DFT results

DFT (r2SCAN) run on C_Si substitution at the coincidence-site-lattice interface between tetragonal MoSi2(110) and bcc Ta(110), most stable solute site, one solute atom every 1.06 nm², 3:7 match of surface cells, rotated 24.7°, Ta strained 1.4% and -3.1% in-plane (remark: an idealized interface, with no sites tried inside the Ta) finished: shortest C-Ta distance from the solute = 2.04 Å, Bader charge of the C solute = -1.83 e, Voronoi volume of the C solute = 11.5 Å³